PBEsol on r2SCAN+rVV10 geometries gives a free-standing (111) film of 6 cation layers cut from monoclinic (P21/c) HfO2 (bare, doped with 2 N for O and 1 O vacancy per 49 Å² cell, dopants in the second cation layer) (remark: the same calculation in r2SCAN+rVV10 missed its lab check; includes a lasting rearrangement of the host; includes a move of the O vacancy to the surface) a segregation energy E_seg relative to the slab center (negative = favorable) of -0.360 eV per N.